DFT results

| Formula | Symmetry | Functional | Result |
|---|---|---|---|
| MnHfO4 | P2/c, monoclinic | r²SCAN+U | K0 172 GPa |
| AgTeO4 | Cccm, orthorhombic | r2SCAN | EFG Vzz (Ag) -3.68 ×10²¹ V/m²; η of the EFG at Ag 0.51; EFG Vzz (Te) -14.6 ×10²¹ V/m²; η of the EFG at Te 0.97 |
| Sr3Au4 | Immm, orthorhombic | r2SCAN | ε′(633 nm) -1.5; imaginary part of the dielectric function at 633 nm 13 |
| Tl2SbF5 | Cmcm | HSE06 | calculated smallest direct band-gap energy Eg,dir 4.49 eV; calculated electronic band gap Eg with SOC included 4.29 eV; calculated direct band gap with SOC 4.33 eV |
| CaCr2O6 | C2/m, monoclinic | r²SCAN+U | rate of change of the band gap with pressure 5.4 meV/GPa; calculated band gap volume deformation potential -0.16 eV; calculated hydrostatic deformation potential of the lowest direct gap (dE/d ln V) -0.52 eV; d ln μ/d ln V of the magnetic moment μ 0.10; bulk modulus under hydrostatic loading 29.1 GPa |
| Cs2W3O9(TeO3) | P63, hexagonal | r2SCAN | me* 3.80 mₑ |
| Ca3Ir2Ga2 | Pbcm | r2SCAN | free-carrier plasma frequency 1.94 eV; √⟨v_F²⟩ 2.88 ×10⁵ m/s; ρ·λ 40.9 ×10⁻¹⁶ Ω m²; min. plasma freq. 1.57 eV; maximum plasma frequency 2.34 eV; product of resistivity and electron mean free path along the most favourable axis 29.3 ×10⁻¹⁶ Ω m² |
| K2CoSnO4 | I-4 | r²SCAN+U | E_form -1.7 eV/atom |
| CaLa2TiO6 | P21/c | r2SCAN | closest Ti–O contact distance 1.96 Å; closest Ca–O contact distance 2.29 Å; closest La–O contact distance 2.38 Å |
| Zn8O2(BO3)3(OH)3 | R32 | r²SCAN shifted to the HSE06 gap | refractive index in the long-wavelength limit 1.64; high-frequency relative permittivity 2.69; real part of the complex refractive index at 589 nm 1.66; long-wavelength birefringence 0.003; optical anisotropy Δn (589 nm) 0.003; Abbe no. 44 |
| HfNiPtCu | I-4m2, tetragonal | r2SCAN | absorption cross section per unit volume of a small sphere in water from 400 to 700 nm 11 μm²/μm³; absorption cross section per unit volume of a small sphere in water from 700 to 1350 nm 3.9 μm²/μm³ |
| ScFeOs | Imma, orthorhombic | r2SCAN | net magnetization 0.8 μB/atom |